compound; space group; method; remark; ΔE_f [eV/atom]
Cu2 La2 O5; #84; HSE06 hybrid DFT; -; -2.11
Ba3YZn4; P4/mmm; mBEEF; doubtful: it includes the strain energy of another functional's geometry; -0.19